Computed values

Q: What does hybrid DFT (HSE06) give for Zr replacing Hf in ferroelectric orthorhombic hafnium(IV) oxide (in its lowest form at each charge) (remark: not checked against measurements)?
A: The V_rel (q = 0) is 0.4 Å^3, the strain derivative of the formation energy in charge state 0 under tensile biaxial strain in the (001) plane is -8 meV/% and the formation energy change per unit tensile strain under [100] uniaxial stress, defect charge 0 is -3 meV/%.

Q: What does DD-r²SCAN give for a vacant Si site neighboring O replacing C in 4H-carborundum (in its lowest form at each charge) (remark: not checked against measurements)?
A: The V_rel (q = 0) is -0.9 Å^3, the strain derivative of the formation energy in charge state 0 under tensile biaxial strain in the (001) plane is -17 meV/%, the minimum ∂E_form/∂ε over orientations, uniaxial tension along [100] with lateral relaxation, charge state 0 is -33 meV/% and the rate of change of the formation energy with uniaxial-stress tensile strain along [100], q = 0, highest value over orientations is 46 meV/%.

Task: estimate the r²SCAN (VASP) result for a substitutional tin atom occupying the silicon site at the (0001) stacking fault of type I3 (T2) in hexagonal Si (elemental silicon) (space group P63/mmc) (charge 0).
Answer: relaxation volume at a bulk-like site far from the fault plane 11.1 Å^3

Task: estimate the hybrid DFT (HSE06) result for a vacant Al site neighboring Ge replacing Al in sapphire (aluminum(III) oxide) (in the lowest form on its migration path) (remark: a rival form or path lies close; not checked against measurements).
Answer: relaxation volume in charge state -2 with the Fermi level at the valence band maximum 6.1 Å^3 and relaxation volume in charge state -2 with the Fermi level at the conduction band minimum -10.3 Å^3

Task: estimate the DD-r²SCAN result for P replacing N in wurtzite gallium mononitride (in its lowest form at each charge) (remark: not checked against measurements).
Answer: V_rel (q = 0) 14.3 Å^3, strain derivative of the formation energy in charge state 0 under tensile biaxial strain in the (001) plane -272 meV/% and formation energy change per unit tensile strain under [100] uniaxial stress, defect charge 0 -92 meV/%